DFT results

Q: What does r2SCAN+rVV10 give for the reaction Sn-O-H* + Ti(OMe)4 → Sn-O-Ti(OMe)3* + MeOH (next cycle's ligand exchange; following O-H* + SnCl4 → O-SnCl3* + HCl and then O-SnCl3* + H2O → O-SnCl2(OH)* + HCl and then O-SnCl2(OH)* + H2O → O-SnCl(OH)2* + HCl and then O-SnCl(OH)2* + H2O → O-Sn(OH)3* + HCl; the grafted Sn is bonded to one O and one OH of the surface) on α-cristobalite SiO₂(101) slab with 4.9 single Si–OH groups per square nanometer of surface (1.63 nm² cell) (remark: other bonds change too; the starting surface has a lower form)?
A: The new Ti-O bond length in the product is 1.80 Å.